Calculated properties

substitutional Bi on the Pd site in amorphous Pd80Si20, mean value over the sites sampled by PBEsol on r²SCAN geometries (remark: not checked against measurements; a learned potential made the glass; sites were chosen for an easy hop of the host's atom) -> Em into a neighbouring V_Pd 0.18 eV
Zn2SnO4 (P4122), interstitial Ar, with the pure elements as reservoirs by rev-vdW-DF2 with HSE06 band edges (remark: a lower state may be missing; not checked against measurements) -> formation energy for EF in the middle of the band gap 5.71 eV, equilibrium charge state for a mid-gap Fermi level 0.00 e
Mg interstitial in a-Si4O5N2, total cell charge +2, mean over cells of the lowest-energy site by r2SCAN meta-GGA (remark: a learned potential made the glass) -> atoms-in-molecules (AIM) charge on Mg 1.77 e, total magnetic moment 0.0 μ_B
bare Ge(100) p(2×2) surface with tilted dimers, C atom (bonded to H and 2 C; one of 3 alike) of intact adsorbed pyridine, θ = 0.78 nm⁻² by r²SCAN ΔSCF on r²SCAN+rVV10 geometries (remark: not checked against measurements; less sure, as electrons probably drifted into a level that the hole pulls down) -> C 1s core-level shift relative to C bonded to H and 2 C in gas-phase pyridine, averaged over 3 such atoms -0.47 eV, final-state (screening) part of the C 1s shift (relative to C bonded to H and 2 C in gaseous pyridine, a mean over 3 such atoms) -2.07 eV
COOH/Ru(10-15) precovered with dmpd at a density of 1.2 nm⁻², 1.69 nm² cell, dmpd: 2,4-dimethylpentadienyl by rev-vdW-DF2 -> sum of net atomic Bader charges over the adsorbate -0.48 e, adsorption-induced work function change 0.19 eV, harmonic ν_max of the adsorbate 3545 cm-1
Ti2AlC (P63/mmc), Ti-site Sn (SnTi) by optB86b-vdW on r²SCAN geometries (remark: not checked against measurements) -> solution energy of Sn relative to bulk Sn and bulk Ti 3.43 eV
(10-10) surface of AlN with one NH2 group bonded to each outermost aluminum and one hydrogen atom to each outermost nitrogen, band of the bend of NH bonded to three Al (the 4th highest in wavenumber of 4 such; one mode per cell) at the reacting site after the step N-H* + HfCl4 → N-HfCl3* + HCl, 0.9 nm² supercell by r²SCAN+rVV10 (remark: noisy force constants; the product may have lower forms) -> ω_harm 925 cm-1, harmonic frequency with H replaced by D 744 cm-1
Zn at the Σ9 (111)/(-1-15)[1-10] ATGB of fcc Cu, one impurity atom per 1.00 nm² by DFT (PBEsol) (remark: the same calculation in r2SCAN missed its lab check) -> min E_seg vs. substitutional solute in bulk Cu (E_seg < 0: segregation favored) -0.13 eV
Ir(111), with a quarter layer of O in fcc hollows (2×2), recoil ejection of IrO from the surface, IrO kicked as a unit along the outward surface normal, shared ligands included, bound by 9 Ir-Ir and 2 O-Ir bonds, Ir 1.22 Å below the topmost atom, 1.02 nm² supercell, T = 0 K, one 9.908 eV recoil trajectory by r²SCAN molecular dynamics -> net rise of the IrO over the first 17.04 fs 0.500 Å, net rise of the IrO over the first 38.04 fs 1.06 Å, net rise of the IrO over the first 59.04 fs 1.54 Å, net rise of the IrO over the first 83.04 fs 2.00 Å, net rise of the IrO over the first 115.93 fs 2.54 Å, net rise of the IrO over the first 154.93 fs 3.03 Å
diffusion of the pair of substitutional Cl and a vacancy on Ni sites along the coincidence interface of NiAl(110) with O-terminated α-quartz SiO2(0001), domain-matched at 15:8 surface unit cells, 30° twist, SiO2 carrying strains of 2.9% and 0.8% by r2SCAN meta-GGA (remark: this method missed its lab check; an idealized interface) -> defect segregation energy with respect to bulk NiAl (negative = bound) -5.92 eV
wurtzite GaN (P63mc), Fe on Ga's site next to Zn on Ga's site, charge -1, spin 5/2, about Cs symmetry, nucleus: Ga with 4 N at 1.94 to 1.95 Å, 3.19 Å from the atom with the most spin, mean of 2 alike, the higher in isotropic coupling's size of 2 such by r²SCAN on HSE06 geometries -> ⁶⁹Ga quadrupole coupling constant 1.69 MHz, net spin within the atom's Voronoi cell 0.009 electrons
unsupported (101) nanosheet comprising 8 cationic layers of orthorhombic Pca21-Hf0.5Zr0.5O2, P ∥ c, alt. Hf/Zr planes, 1×2 cell, 1 O²⁻ per 74 Å² relocated from (−) face to (+) face by r²SCAN+rVV10 (remark: not checked against measurements) -> cation interlayer distance d_1,2, counted from the positive polar face 1.460 Å, cation interlayer distance d_2,3, counted from the positive polar face 1.979 Å, cation interlayer distance d_3,4, counted from the positive polar face 1.790 Å, cation interlayer distance d_4,5, counted from the positive polar face 1.822 Å, cation interlayer distance d_5,6, counted from the positive polar face 1.808 Å, cation interlayer distance d_6,7, counted from the positive polar face 1.885 Å
amorphous GeS2 network, reaction Ge-S + NH3 → Ge-NH2 + H-S of one molecule with one Ge-S bond, attack at the Ge of one GeS4 unit, 2.23 Å bond taken as typical, leaving S shared by 2 Ge with a bridging angle of 109° by transition-state theory on r²SCAN+rVV10 (remark: not checked against measurements; a learned potential made the glass; a higher saddle may lie on the way; no tunnelling or back reaction) -> log10 of the pre-exponential factor in s⁻¹ at 25 °C, including the zero-point contribution 15.1, log10 of the first-order rate constant in s⁻¹ at 400 °C for a molecule adjacent to the bond 7.6, log10(r/s⁻¹) for the per-bond rate r at 400 °C and an equilibrium gas pressure of 1 bar -1.7, log10 of the pre-exponential factor in s⁻¹ at 400 °C, including the zero-point contribution 14.0, log10 of the first-order rate constant in s⁻¹ at 900 °C for a molecule adjacent to the bond 10.1, log10(r/s⁻¹) for the per-bond rate r at 900 °C and an equilibrium gas pressure of 1 bar 1.5
amorphous multicomponent oxide with In, Ga and Zn cations in a mole ratio of 10:1:1, O atom (bonded to 2 In, 1 Ga and 1 Zn at 1.91 to 2.40 Å), quenched sample no. 7, free of defects by r2SCAN meta-GGA (remark: such values missed their lab check; a learned potential made the glass) -> ¹⁷O NMR quadrupolar coupling parameter C_Q -2.44 MHz, EFG asymmetry parameter η 0.45
a bilayer of ZrSSe (S-Zr-Se from the bottom) on GaSe midway between AbbA BaC and AbbA CbA stacking, sites lettered from the bottom, anions in capitals, strained to a common lattice by optB86b-vdW (remark: not checked against measurements; sensitive to the choice of valence shells) -> ΔE vs. AbbA BaC stacking 5.91 meV per unit cell, d_int (distance between the layers' facing atomic planes) 3.193 Å
monoclinic zirconium oxide, Hf-Ti pair (HfZr–TiZr), charge -1, spin 1/2, about C1 symmetry, nucleus: O with 2 Zr at 2.01 to 2.12 Å and 1 Ti at 2.05 Å, 2.05 Å from the atom with the most spin by r²SCAN on HSE06 geometries -> quadrupolar coupling constant χ of oxygen-17 0.69 MHz, net spin within the atom's Voronoi cell 0.015 electrons